Computed values

When Ni5GaAs (P4/mmm) is calculated with AM05, the density of states N(E) averaged over approximately E_F ± 0.2 eV is 0.229 states/eV per atom.